With RPBE, we obtain for a lone Ru adatom at a step of Mo(110) whose edge runs along a close-packed row (remark: the same calculation in r2SCAN+rVV10 missed its lab check on barriers) a diffusion barrier for hops on the terrace above the step of 0.748 eV, an edge-diffusion activation barrier at the lower step edge (hop mechanism) of 0.580 eV, an energy barrier for an adatom at the upper step edge to hop down to the lower terrace of 1.226 eV, an Ehrlich–Schwoebel barrier for hopping (step-descent saddle energy minus terrace saddle energy) of 0.813 eV, a descent saddle-point energy for the exchange mechanism, relative to the upper-edge adsorption site of 0.990 eV and an additional step-edge barrier for exchange descent, taken as descent saddle energy minus terrace saddle energy of 0.576 eV. With r²SCAN+rVV10, we obtain for tetragonal (P42/nmc) ZrO2 with S on 3.12% of the anion sites (Zr32O62S2 periodic cell, no epitaxial constraint, relaxed lattice) (remark: not checked against measurements; the tetragonal cell is distorted, and is tetragonal only on average) a shortest pseudocubic lattice parameter of 5.126 Å, a pseudocubic lattice parameter bpc, with apc ≤ bpc ≤ cpc of 5.140 Å and a longest cell edge in the pseudocubic setting of 5.269 Å. With r2SCAN, we obtain for an In atom (bonded to 4 O; to 5 O without the defect; 2.40 Å from the defect) at an O vacancy (charge +2; the missing O was bonded to 2 In and 1 Ga; nearest metals Ga at 2.0 Å, In at 2.4 Å, Zn at 2.8 Å, Ga at 2.8 Å and In at 2.8 Å) in amorphous InGaZnO4 with a low mass density of 4.75 g cm⁻³ (remark: not checked against measurements; a learned potential made the glass; includes a lasting rearrangement of the glass; without the cell's charged background, about 0.2 eV higher per unit of positive charge; with the core hole its sign may differ) an initial-state In 1s core-level shift (CLS) from the mean In binding energy in the defect-free film of 0.20 eV and a change in the atom's initial-state In 1s binding energy on introducing the defect of 0.52 eV. Calculations on a free-standing (110)-cut membrane of rutile-structured SnO2 (P42/mnm) comprising 3 cationic layers (pristine surface) with r²SCAN+rVV10 (remark: not checked against measurements) yield a surface energy σ (mean of both faces) of 1.59 J m⁻², an energy relative to bulk rutile (P42/mnm) of 710.8 meV per cation and an absolute electrostatic potential energy difference between the vacuum regions on either side of the slab of 0.00 eV. With r²SCAN+rVV10, we obtain for the etch step (*Ge)3GeH + CF2(g) → (*Ge)2GeH-CF2-*Ge (CF2 inserting into the Ge-Ge back bond) on Ge(111) surface with each topmost Ge atom bonded to one H atom (computational cell spanning 1.25 nm² in the surface plane) a length of the new Ge-C bond in the product (shorter of two) of 1.94 Å and a length of the new Ge-C bond in the product (longer of two) of 2.05 Å. Experiment gives Si (Fd-3m) a defect level above the valence band of 0.08 eV (for Pd, double donor, substitutional). With HSE06, we obtain for substitutional Pd (Pd_Si) in elemental silicon (lowest-energy configuration for each charge state) a transition level ε(2+/+) measured from the VBM of 0.06 eV, a pressure coefficient of the (+2/+1) charge transition level with respect to the valence band edge of -6 meV/GPa and a ∂(E_CBM − ε(+2/+1))/∂P of -12 meV/GPa. With LDA on r²SCAN+rVV10 geometries, we obtain for a proton bound to O at the 180° domain wall on (100) in polar orthorhombic (Pca21) Hf0.5Zr0.5O2 (with the tetragonal pattern kept and the polar layers in register, cations ordered in planes that alternate along c, charge +1, defect at (0.25, 0.75, 0.25) of the non-polar parent's cell, 3-fold O site, one defect per 51 Å² of wall, wall moving with oxygen staying in its cation tetrahedron) (remark: not checked against measurements; depends on the cell's width) a ΔE‡ for motion of the undefected domain wall, same area of wall of 0.293 eV. Calculations on AuBr2⁻ formation by gas-phase elimination of atomic Br from AuBr3⁻ with ωB97M-V//ωB97X-D3(BJ) (remark: not checked against measurements) yield a D(0 K) of 0.93 eV. With binary-encounter-Bethe (BEB) theory on Hartree-Fock orbitals with an ωB97M-V threshold, we obtain for gaseous SeH(SiH3) (name: hydrido(silyl)selenium) (remark: not checked against measurements) a maximum total electron-impact ionization cross section of 9.02 Å² and an electron impact energy at maximum σ_ion of 58 eV. With r²SCAN+rVV10, we obtain for a B atom (in BCl; bonded to Cl, and to 2 O of the surface) of the adsorbed product of the step O-H* + O-BCl2* → (O)2BCl* + HCl (earlier: BCl3 binds at O-H and loses Cl as HCl) on amorphous SiO2 with 4.1 OH groups/nm² (surface coverage 0.69 nm⁻²) (remark: one small patch, and a learned potential made the glass; the surface is metastable, as it has a lower form; the product may have lower forms) a bond length d(B-Cl) of 1.76 Å, a closest B–O contact distance to the surface of 1.34 Å, a largest B(adsorbate)–O(surface) bond distance of 1.35 Å and a height h above the top non-H atom of the adsorbate-free slab of 0.2 Å. With HSE06 on r²SCAN geometries, we obtain for a Ga atom (bonded to 4 O; 3.12 Å from the defect) at interstitial H (charge -1; as a hydroxyl; nearest metals Ga at 2.5 Å, Ga at 2.5 Å, Ga at 2.7 Å, Ga at 3.0 Å and Ga at 3.1 Å) in amorphous InGaO_x (In/Ga = 1/5) (remark: such values missed their lab check; a learned potential made the glass; metals trap two of the electrons, and in HSE06 such forms are almost never as stable as charge +1; includes a lasting rearrangement of the glass) a C_Q(⁷¹Ga) of 12.7 MHz. With HSE06 (partly with r²SCAN force constants) + T-matrix and Boltzmann transport, we obtain for Zn at an interstitial site (Zn_i) in aluminium arsenide (charge +2, defect conc. 1E20 cm-3, w/o free-carrier scattering) (remark: the same calculation in r2SCAN missed its lab check on dopants that give free carriers; the defect's scattering is probably a little low) a ⟨τph-def⁻¹⟩ at 0.5 THz (IFC perturbation only) of 0.0018 ns⁻¹, a ⟨τph-def⁻¹⟩ at 1 THz (IFC perturbation only) of 0.045 ns⁻¹, a ⟨τph-def⁻¹⟩ at 1.5 THz (IFC perturbation only) of 0.48 ns⁻¹, a ⟨τph-def⁻¹⟩ at 2 THz (IFC perturbation only) of 5.6 ns⁻¹, a ⟨τph-def⁻¹⟩ at 3 THz (IFC perturbation only) of 56 ns⁻¹ and a ⟨τph-def⁻¹⟩ at 4 THz (IFC perturbation only) of 63 ns⁻¹.